gas-phase silylation reaction Ru(CH2CHCH2)2(cod) + Si2H6 ⟶ Ru(CH2CHCH2)(SiH3)(cod) + SiH3CH2CHCH2, cod: 1,5-cyclooctadiene
functional: transition-state theory with Eckart tunneling on PBE0-D3(BJ)//ωB97X-D3(BJ)
remark: not checked against measurements; part of the path wasn't followed, so the barrier may be higher; a far lower saddle may exist; another path may be far faster
common logarithm of the high-pressure limiting rate coefficient in cm³ molecule⁻¹ s⁻¹ at 100 °C: -30.3
common logarithm of the high-pressure limiting rate coefficient in cm³ molecule⁻¹ s⁻¹ at 200 °C: -26.9
common logarithm of the high-pressure limiting rate coefficient in cm³ molecule⁻¹ s⁻¹ at 300 °C: -24.6
common logarithm of the high-pressure limiting rate coefficient in cm³ molecule⁻¹ s⁻¹ at 400 °C: -23.0

addition reaction MoOCl3 + Si2H6 → Mo(SiH3O)(SiH3)Cl3 in the gas phase
functional: transition-state theory with Eckart tunneling on PBE0-D3(BJ)//ωB97X-D3(BJ) (ωB97X-V for some structures)
remark: not checked against measurements; may be far slower at low pressure
common logarithm of the high-pressure limiting rate coefficient in cm³ molecule⁻¹ s⁻¹ at 100 °C: -25.4
common logarithm of the high-pressure limiting rate coefficient in cm³ molecule⁻¹ s⁻¹ at 200 °C: -23.3
common logarithm of the high-pressure limiting rate coefficient in cm³ molecule⁻¹ s⁻¹ at 300 °C: -21.8
common logarithm of the high-pressure limiting rate coefficient in cm³ molecule⁻¹ s⁻¹ at 400 °C: -20.8

formation of Mo(N(CH3)2)Br3 and SiH3Br from MoBr4 and SiH3N(CH3)2 by gas-phase ligand exchange
functional: transition-state theory with Eckart tunneling on PW6B95-D3(BJ)//ωB97X-D3(BJ)
remark: not checked against measurements; a lower saddle may exist; overstated, as the saddle lies below the reactants
common logarithm of the high-pressure limiting rate coefficient in cm³ molecule⁻¹ s⁻¹ at 100 °C: -16.3
common logarithm of the high-pressure limiting rate coefficient in cm³ molecule⁻¹ s⁻¹ at 200 °C: -16.1
common logarithm of the high-pressure limiting rate coefficient in cm³ molecule⁻¹ s⁻¹ at 300 °C: -16.0
common logarithm of the high-pressure limiting rate coefficient in cm³ molecule⁻¹ s⁻¹ at 400 °C: -15.8

gas-phase ligand exchange between Zr(N(CH3)2)4 and Si2H6 yielding Zr(N(CH3)2)3(SiH3) and SiH3N(CH3)2
functional: transition-state theory with Eckart tunneling on ωB97M-V//ωB97X-D3(BJ)
remark: not checked against measurements
common logarithm of the high-pressure limiting rate coefficient in cm³ molecule⁻¹ s⁻¹ at 100 °C: -23.3
common logarithm of the high-pressure limiting rate coefficient in cm³ molecule⁻¹ s⁻¹ at 200 °C: -21.9
common logarithm of the high-pressure limiting rate coefficient in cm³ molecule⁻¹ s⁻¹ at 300 °C: -20.8
common logarithm of the high-pressure limiting rate coefficient in cm³ molecule⁻¹ s⁻¹ at 400 °C: -20.0

the gas-phase protolysis Ti(CH3)2Cp2 + CH3OH → Ti(CH3O)(CH3)2Cp + CpH
functional: transition-state theory with Eckart tunneling on PW6B95-D3(BJ)//ωB97X-D3(BJ)
remark: the same calculation in ωB97M-V missed its lab check on rates; part of the path wasn't followed, so the barrier may be higher
common logarithm of the high-pressure limiting rate coefficient in cm³ molecule⁻¹ s⁻¹ at 100 °C: -26.7
common logarithm of the high-pressure limiting rate coefficient in cm³ molecule⁻¹ s⁻¹ at 200 °C: -24.1
common logarithm of the high-pressure limiting rate coefficient in cm³ molecule⁻¹ s⁻¹ at 300 °C: -22.4
common logarithm of the high-pressure limiting rate coefficient in cm³ molecule⁻¹ s⁻¹ at 400 °C: -21.1

gas-phase oxidative addition of CH3CH2I to Ru(CH2CHCH2)2 to form Ru(CH2CHCH2)2(C2H5)I
functional: transition-state theory with Eckart tunneling on r²SCAN-D4//ωB97X-D3(BJ)
remark: the same calculation in ωB97M-V missed its lab check on rates; part of the path wasn't followed, so the barrier may be higher; overstated, as the saddle lies below the reactants; may be far slower at low pressure; backside and radical paths weren't searched
common logarithm of the high-pressure limiting rate coefficient in cm³ molecule⁻¹ s⁻¹ at 100 °C: -9.9
common logarithm of the high-pressure limiting rate coefficient in cm³ molecule⁻¹ s⁻¹ at 200 °C: -10.9
common logarithm of the high-pressure limiting rate coefficient in cm³ molecule⁻¹ s⁻¹ at 300 °C: -11.8
common logarithm of the high-pressure limiting rate coefficient in cm³ molecule⁻¹ s⁻¹ at 400 °C: -12.3

ligand-exchange pathway from TiF4 + BBr3 to TiBrF3 + BBr2F in the gas phase
functional: transition-state theory with Eckart tunneling on r²SCAN-D4//ωB97X-D3(BJ)
remark: not checked against measurements
common logarithm of the high-pressure limiting rate coefficient in cm³ molecule⁻¹ s⁻¹ at 100 °C: -16.4
common logarithm of the high-pressure limiting rate coefficient in cm³ molecule⁻¹ s⁻¹ at 200 °C: -15.8
common logarithm of the high-pressure limiting rate coefficient in cm³ molecule⁻¹ s⁻¹ at 300 °C: -15.4
common logarithm of the high-pressure limiting rate coefficient in cm³ molecule⁻¹ s⁻¹ at 400 °C: -15.1

gas-phase abstraction Ir(EtCp)(CO)2 + O → Ir(cyclo[C(CHCH3)CHCHCHCH])(CO)2 + OH
functional: transition-state theory with Eckart tunneling on PW6B95-D3(BJ)//ωB97X-D3(BJ)
remark: not checked against measurements; overstated, as the saddle lies below the reactants
common logarithm of the high-pressure limiting rate coefficient in cm³ molecule⁻¹ s⁻¹ at 100 °C: -9.3
common logarithm of the high-pressure limiting rate coefficient in cm³ molecule⁻¹ s⁻¹ at 200 °C: -9.3
common logarithm of the high-pressure limiting rate coefficient in cm³ molecule⁻¹ s⁻¹ at 300 °C: -9.4
common logarithm of the high-pressure limiting rate coefficient in cm³ molecule⁻¹ s⁻¹ at 400 °C: -9.6